Calculated properties

| compound | symmetry | functional | resistivity times mean free path along worst axis [×10⁻¹⁶ Ω m²] |
|---|---|---|---|
| Sr$_2$Au | #62 | r2SCAN meta-GGA | 39.2 |
| La$_2$Ni$_3$AuAs$_4$ | #115 | r2SCAN meta-GGA | 30.9 |